Computed values

Q: What does r2SCAN ΔSCF give for substitutional B on the Si site complexed with substitutional Ge on the Si site in 4H-SiC in P63mc (4H polytype, charge -1, on the Si site with 4 C at 1.89 to 1.90 Å, atom: Ge with 4 C at 1.96 to 1.98 Å, part of the defect) (remark: such values missed their lab check)?
A: The Ge 2p XPS chemical shift vs. Ge on the Si site (q = 0) is -0.51 eV, the initial-state contribution to the Ge 2p core-level shift relative to substitutional Ge on the Si site in charge state 0 is -0.50 eV and the final-state screening term in ΔE_B(Ge 2p) relative to Ge_Si(q = 0) is -0.01 eV.